Calculated properties

formula & symmetry & system & functional & remark & result \\
\hline
bare Cu(110) slab & - & reaction HfCl4 → HfCl3* + Cl*, cell footprint 1.08 nm² & RPBE//r2SCAN+rVV10 & r2SCAN+rVV10 missed its lab check on barriers; the saddle may be that of another motion & barrier height measured from the adsorbed state 0.43 eV; E$_{TS}$ − E(separated reactants) 0.38 eV \\
Mo(110) slab with a p(2×1) array of O adatoms in threefold-coordinated hollows (½ monolayer) & - & C atom (bonded to 3 F and C) of intact adsorbed CF3COOH, surface concentration Γ = 0.89 nm⁻² & PBEsol ΔSCF on r2SCAN+rVV10 geometries & not checked against measurements; at best metastable, as a reacted form is lower & C 1s XPS chemical shift vs. C bonded to 3 F and C in CF$_{3}$COOH vapor with the adsorbate-free substrate's work function added -1.70 eV \\
amorphous-state HfOF$_{2}$ & - & reaction Hf(CH3)* + F* + CH4(g) → Hf(CH3)2* + HF(g) at a top Hf atom (originally bonded to 6 F), simulation cell with a 1.39 nm² cross-section parallel to the surface & ωB97M-V//r2SCAN+rVV10 & not checked against measurements; one site of one small amorphous model & reaction energy of the ligand uptake step 2.51 eV \\
amorphous HfO$_{2}$ with a surface OH density of 6.7 nm⁻² & - & surface Hf atom (bonded to 5 O, and to O of the adsorbate; 3.1 Å below the adsorbate-free surface's top heavy atom) beside reacted CO2 (turned into CHO3 (with OH from the slab, on Hf)), surface concentration Γ = 0.84 nm⁻² & r2SCAN on r2SCAN+rVV10 geometries & one small patch, and a learned potential made the glass; other products may be lower & Bader charge on Hf in the ground state 2.66 e; final-state partial charge on Hf from Bader analysis, including the charge of the core hole 2.80 e \\
zinc telluride (ZnTe) & F$\bar{4}$3m, cubic & slip by 1/2[1-10] on (111), shuffle plane, 2% in-plane biaxial compression & r²SCAN & not checked against measurements & unstable stacking energy, atoms relaxed laterally as well as along the fault normal 664 mJ/m²; fractional slip displacement at the energy maximum, with lateral as well as normal relaxation 0.5 \\
amorphous InGaZnO$_{4}$ with a low mass density of 5.24 g cm⁻³ & - & Zn atom (bonded to 4 O at 1.94 to 2.00 Å), pristine, quenched model 5 & r2SCAN with semicore states & such values missed their lab check; a learned potential made the glass & zinc-67 quadrupolar coupling C_Q -10.5 MHz \\
amorphous indium-zinc oxide (1:1 In:Zn) & - & In atom (bonded to 6 O; 3.94 Å from the defect) at interstitial H (charge +1; as a hydroxyl; nearest metals Zn at 2.4 Å, In at 2.5 Å, Zn at 2.6 Å, In at 2.6 Å and In at 2.7 Å) & LAK on r2SCAN geometries & such values missed their lab check, which had only other elements; a learned potential made the glass & indium-115 quadrupolar coupling C_Q 146 MHz \\
polar o-phase (Pca21) ZrO$_{2}$ (011) film with 8 layers of metal ions and vacuum on both sides & - & polar c axis, F⁻ adsorption on the positive face and F-for-O substitution on the negative face, 2 of each per 38 Å² surface cell & r2SCAN+rVV10 & not checked against measurements; includes the effect of the field from its faces' net charge; it may have no barrier to the lower form; only metastable & area-normalized excess energy ΔE/2A (average of both faces, relative to the crystal and free HF and H$_{2}$O at 0 K) 0.747 J/m2; formation energy relative to bulk monoclinic P21/c and gas-phase HF and H$_{2}$O at 0 K 255.3 meV per cation; E − E$_{min}$ (E$_{min}$: lowest energy found for this film) 8 meV per cation \\
Ru(0001) (clean) & - & band of the rock of CH3 bonded to Si (mixed with the rock of CH3 bonded to Ru and Si; one mode per cell) at the reacting site before the step Cl* + SiMe3* → SiMe3Cl (earlier: SiMe3Cl dissociates at its bond to Cl), cell covering 1.0 square nanometres & r2SCAN+rVV10 & - & participation of the named motion in the band 64 % \\
single interstitial Ru atom in a-Ta$_{3}$N$_{5}$ & - & averaged over the lowest-energy site in each cell & r²SCAN & not checked against measurements; a learned potential made the glass; charge or spin leaves the guest in some cells & E(2+/+) - E$_{VBM}$ 1.33 eV; E(+/0) - E$_{VBM}$ 1.44 eV \\
aluminum nitride (AlN) & - & C$_{\mathrm{N}}$-Ge$_{\mathrm{Al}}$ associate, most stable configuration of each charge state & HSE & not checked against measurements & relaxation volume of the defect with charge +1, electron chemical potential at the VBM 4.2 Å^3; V$_{rel}$ (q = +1, E$_{F}$ = CBM) 11.2 Å^3; ∂E^f/∂ε$_{biax}$, (001) plane, tensile ε > 0, q = +1, E$_{F}$ = VBM -26 meV/%; lowest slope of formation energy vs. tensile strain among defect orientations, uniaxial stress along [100], charge +1, Fermi level at the valence band maximum -12 meV/%; max. dE_f/dε over orientations (uniaxial stress ∥ [100], tensile ε > 0, q = +1, E$_{F}$ = E$_{VBM}$) -8 meV/% \\
gas-phase dissociative ionization e⁻ + GaF3(py) → GaF3⁺ + pyridine + 2 e⁻ & - & py: pyridine & ωB97M-V//ωB97X-D3(BJ) & not checked against measurements & thermodynamic energy threshold E$_{thr}$ at 0 K 15.55 eV \\
gaseous Ti(SiCl3)Cl3 & - & name: trichloro(trichlorosilyl)titanium & ωB97X-D3(BJ) & - & Hirshfeld charge on Ti 0.35 e; Hirshfeld charge on the trichlorosilyl ligand -0.04 e; q$_{Hirshfeld}$ of each terminal Cl on the central Ti -0.10 e \\
dimerized Si(100) (2×1) with a monolayer of Cl, one on each dimer atom & - & Cl atom (in CH3AlCl; bonded to Al) of reacted AlMe2Cl (split into CH3AlCl2 (with Cl from the slab, with no bond to the surface) and CH3 (on Si)), surface concentration Γ = 0.85 nm⁻² & HSE06 ΔSCF on r2SCAN+rVV10 geometries & not checked against measurements; other products may be lower & core-level Cl 2p3/2 binding-energy shift (relative to Cl bonded to Al in gaseous AlMe2Cl) -0.61 eV \\
amorphous indium-zinc oxide (1:3 In:Zn) & - & O vacancy (charge +1; the missing O was bonded to 2 In and 2 Zn; nearest metals Zn at 1.8 Å, Zn at 2.3 Å, In at 2.4 Å, In at 2.6 Å and Zn at 2.8 Å) & HSE06 on r2SCAN geometries & not checked against measurements; a learned potential made the glass; it may ionize in a larger cell; this form is never the stable one in HSE06 & In, Ga and H hyperfine-induced ESR width (SD of the full spectrum about its centre) 36.4 mT; standard deviation of the complete electron paramagnetic resonance line shape from hyperfine coupling to all indium, gallium and hydrogen nuclei but the single largest contributor 31.1 mT; participation ratio P of the spin distribution (~150-atom cell, whole cell = 1) 0.080 \\
Al(111) surface carrying 10.9 adsorbed oxygen atoms per nm², with no termination before adsorption & - & simulation cell with a 0.83 nm² cross-section parallel to the surface & r2SCAN+rVV10 & from a provisional projection & average back-bond ICOHP to Al before surface modification (bonds that stay intact, surface Al that receives 2 added O) -1.97 eV; ⟨ICOHP⟩ of intact Al–Al backbonds, after modification, surface Al with 2 added O -1.52 eV \\
clean Si(001)-2×1, with one Ge atom just under the site & - & reaction BH3(g) → BH2* + H* (dissociative adsorption) at the two atoms of one dimer (bare Si and bare Si), 2.36 nm² cell & RPBE//r2SCAN+rVV10 & not checked against measurements & pre-reaction adsorption energy, negative when bound -1.62 eV; reaction energy relative to the separated reactants -1.61 eV \\
isolated Ne⁰–Xe⁰ atom pair & - & energetically most favorable electronic state identified & scalar-relativistic r2SCAN & - & HOMO level at 0.2 Å separation -2.79 eV; HOMO level at 0.25 Å separation -3.31 eV; HOMO level at 0.3 Å separation -4.21 eV; HOMO level at 0.35 Å separation -1.40 eV; HOMO level at 0.4 Å separation -1.76 eV; HOMO level at 0.45 Å separation -1.97 eV \\
amorphous Si$_{3}$N$_{4}$ with 4.3 NH$_{2}$ and 4.3 NH per 100 Å² of surface & - & reaction N-[C3H7Cl2Si]* + HfCp(NMe2)3 → N-Hf(C5H5)(NMe2)2* + [C3H7Cl2Si]NMe2 (HfCp(NMe2)3 = (cyclopentadienyl)tris(dimethylamido)hafnium) at a full inhibitor layer of trichloro(propyl)silane (bound by Si(nPr)Cl3 + H* → SiC3H7Cl2* + HCl; 2.6 per nm²), at a gas pressure of 10 Pa, in a 1.16 nm² simulation cell & transition-state theory on HSE06-D3(BJ)//r2SCAN+rVV10 & not checked against measurements; from a constrained structure, not a true saddle; its edge-sharing tetrahedra may be unusually reactive; one patch of a glass that a learned potential made; the slab has a lower form; with estimated vibrations & log10 k$_{fwd}$ (k$_{fwd}$ in s⁻¹, adsorbed reactant) at 250 °C -59.5 \\
the gas-phase reaction Ru(nacnac)3 → Ru(nacnac)2 + nacnac & - & nacnac: N,N'-dimethyl-2,4-pentanediiminato & a collision-limit estimate on PBE0-D3(BJ) & not checked against measurements; a ground state's spin is unsure & common logarithm of an upper bound on the high-pressure-limit rate constant in s⁻¹ at 200 °C -10.4; common logarithm of an upper bound on the high-pressure-limit rate constant in s⁻¹ at 300 °C -4.6; common logarithm of an upper bound on the high-pressure-limit rate constant in s⁻¹ at 400 °C -0.6 \\
trigonal yttrium oxyfluoride & - & S$_{\mathrm{F}}$ center, chemical potentials referenced to the elemental phases & HSE & not checked against measurements & defect formation energy at mid-gap 6.28 eV; favored charge state for the Fermi level at the gap center -1 e; formation energy E$_{f}$ of the defect with charge +1 for a Fermi level at the top of the valence band 4.64 eV; formation energy E$_{f}$ of the defect with charge -1 for a Fermi level at the top of the valence band 9.59 eV \\
alpha-quartz SiO2 & P3221 & C on O's site next to P on Si's site, charge +1, spin 1, about C1 symmetry, nucleus: O with 1 P at 1.53 Å and 1 Si at 1.68 Å, 2.66 Å from the atom with the most spin & DD-PBE0 on HSE06 geometries & - & Fermi contact hyperfine coupling a$_{iso}$ of ¹⁷O -9.88 MHz; ¹⁷O dipolar hyperfine coupling T (A∥ = a$_{iso}$ + 2T) -3.82 MHz; quadrupolar coupling constant χ of oxygen-17 -7.36 MHz; atomic spin population (Voronoi partitioning) 0.048 electrons \\
trivalent Si center back-bonded to two Si atoms and one O atom near the Si(001)/Al$_{2}$O$_{3}$ interface & - & 0.6 Å into the Si from interface 1, the upper (001) face of Si against Al2O3, total charge 0, reaction: Si-H + H2O → Si-OH + H2 & r2SCAN+rVV10 & one path at one site in one model; not checked against measurements & energy of the initial state with respect to a lone neutral passivated site and a free H$_{2}$O molecule -0.50 eV; transition-state energy E$_{TS}$ referenced to the isolated neutral passivated dangling bond and H$_{2}$O(g) 0.82 eV; energy of the final configuration relative to an isolated uncharged passivated centre and one H$_{2}$O molecule in vacuum -0.47 eV \\
TiO$_{2}$:Pb,H (rutile, 1 Pb_Ti + 2 H_i in 8 f.u.) & - & Cm symmetry, lowest in energy of the configurations tested, zero-stress cell, axes as in ideal rutile (a ≤ b), single domain at constant strain and 0 K & LDA & the same calculation in r2SCAN+rVV10 missed its lab check; undoped rutile TiO2 comes out much too soft & large-signal permittivity along b over ±1 MV/cm 51.5; b-axis induced polarization at E = 1 MV/cm (stiffer bias polarity) 4.40 μC/cm2; stored energy density at 1 MV/cm along the b axis for the stiffer field polarity 2.18 J/cm³; ΔP$_{b}$ from 0 to 1 MV/cm (E ∥ b, softer sense) 4.54 μC/cm2; ESD at 1 MV/cm along b (softer bias polarity) 2.27 J/cm³ \\